crystal & space group & case & theory & result \\
\hline
Pt$_{2}$RuCoSi$_{4}$ & Pm & P = 12 GPa & DFT-PBE & density of states within about 0.2 eV of the Fermi level 0.230 states/eV per atom \\
PbBi & P4/mmm & (110)-plane biaxial strain: -1% & PET-OMAD-S (machine-learned potential) & energy relative to the unstrained cell 0.521 meV/atom; mean in-plane stress, positive in tension -0.279 GPa \\
IrAl & Pm-3m & on the lattice of CoAl & DFT-PBEsol & bulk modulus 515 GPa \\
Cd$_{3}$SeTe$_{2}$ & C2 & +3% (001) biaxial strain, out-of-plane dimension fixed & DFT-PBEsol & density of states within about 0.2 eV of the Fermi level 0.027 states/eV per atom; mean in-plane stress, positive in tension 2.701 GPa \\